Task: estimate the transition-state theory on rev-vdW-DF2//r2SCAN+rVV10 result for the etch step (*O)Si(CH3)3 + FNO(g) → (*O)SiF(CH3)2 + CH3(NO)(g) (FNO replacing CH3) on α-cristobalite SiO₂(101) surface with 2.4 trimethylsiloxy groups/nm² and 2.4 OH/nm² (1.63 nm^2 surface supercell) (remark: r2SCAN+rVV10 missed its lab check on barriers; a lower path may exist).
Answer: log10 of the rate per empty site in s⁻¹ for gas-phase reactant at 1 Torr crossing the barrier at 25 °C -19.2, log10 of the rate per empty site in s⁻¹ for gas-phase reactant at 1 Torr crossing the barrier at 250 °C -10.8, log10 of the rate per empty site in s⁻¹ for gas-phase reactant at 1 Torr crossing the barrier at 600 °C -6.1 and base-10 logarithm of the forward rate constant in s⁻¹ at 25 °C, with the adsorbed state as the initial state -10.4

Q: What does r2SCAN on HSE06 geometries give for a C–H defect pair (C_Si–Hᵢ) in β-Si₃N₄ (P6₃/m) (charge 0, spin 1/2, about Cs symmetry, nucleus: N with 1 C at 1.47 Å and 2 Si at 1.77 to 1.80 Å, 1.47 Å from the atom with the most spin, mean of 2 alike) (remark: this charge is never the stable one)?
A: The spin density integrated over the atom's Voronoi cell is 0.058 electrons.